First-principles data

HSE06 hybrid DFT run on RuOs₃P₂O₁₀ (space group C2/m, No. 12) finished: density of states within about 0.4 eV of the Fermi level = 0.052 states/eV per atom
AM05 run on Au₃SnBiSb (space group Cmcm, No. 63) finished: density of states within about 0.4 eV of the Fermi level = 0.435 states/eV per atom
HSEsol run on ordered PbS₀.₄Se₀.₆ (100) surface (space group Immm, No. 71), 8.5 Å thin film finished: calculated band gap = 1.7 eV
r2SCAN meta-GGA run on KCdFCl₂ (space group P2₁/m, No. 11), neutral v_K, calculated in a cell of 30 atoms finished: net spin moment of the cell = 1 μB, largest spin moment on one atom = 0.162 μB
GFN1-xTB (tight binding) run on Si7CGe6 (space group R3) finished: calculated widest gap near the Fermi level = 0.497 eV, calculated gap between filled and empty levels = 0.497 eV
r2SCAN meta-GGA run on Ti₅Ga₃ (space group C2/c, No. 15) finished: lattice constant a = 11.36 Å, lattice constant b = 10.23 Å, lattice constant c = 4.955 Å
r2SCAN meta-GGA run on stannite Cu₂CdSnS₄ (space group I4̄2m, No. 121), Mo_Sn, 1 out of 5 finished: lattice constant a = 5.572 Å, lattice constant c = 10.82 Å, mean distance from the doped site to its 4 nearest neighbours = 2.320 Å, change in volume per atom = -0.952 %
r2SCAN meta-GGA run on AgTeI (010) surface (space group C2/m, No. 12), 6.3 Å thin film (remark: doubtful: it includes the strain energy of another functional's geometry) finished: surface energy = 0.4 J/m2
DFT (PBEsol) run on CuSnSbSe₃ (010) surface (space group P2₁/m, No. 11), 8.0 Å thin film finished: mean distance to the nearest neighbour = 2.522 Å, distance between the film's outermost nuclei = 6.301 Å, shortest distance between two atoms = 2.341 Å
r2SCAN meta-GGA run on Na2SrO2 (space group P-3m1), La substituting for Sr, 1 in 6 finished: substitution energy = 0.3 eV
r2SCAN meta-GGA run on Ag₂GaAlO₄ (space group I4̄, No. 82) finished: energy of formation = -1.7 eV/atom
DFT (PBEsol) run on TaW₂CrN₄ (space group P1, No. 1), neutral v_W (site 2 of 2), calculated in a cell of 32 atoms finished: density of states within about 0.4 eV of the Fermi level = 0.337 states/eV per atom, spin polarisation near the Fermi level = -3.18 %, net spin moment of the cell = 0.839 μB, largest spin moment on one atom = 2.197 μB
rVV10 run on VNi₂Te₃ (space group P2₁/m, No. 11) finished: lattice constant a = 7.512 Å, lattice constant b = 3.713 Å, lattice constant c = 10.13 Å
HSE06 hybrid DFT run on Sn2HgBi2 (space group P-1), (100) surface, 4.4 Å film finished: calculated band gap = 0.0 eV
SCAN0 run on CuHgF5 (space group C2/m), Ag substituting for Hg, 1 in 4 finished: calculated widest gap near the Fermi level = 2.687 eV, calculated gap between filled and empty levels = 2.687 eV, net spin moment of the cell = 2.997 μB, largest spin moment on one atom = 1.318 μB
r2SCAN meta-GGA run on Zr4SiGe7 (space group Cm) finished: density = 6.907 g/cm³, mean distance to the nearest neighbour = 2.667 Å, lattice constant a = 7.590 Å, lattice constant b = 7.509 Å, lattice constant c = 7.838 Å, β of the conventional cell = 104.0 °